First-principles data

formula & space group & method & bulk modulus B [GPa] \\
\hline
NaGdHgF6 & P3 & r2SCAN & 90 \\
Nb15VN20 & Cm & r2SCAN & 280 \\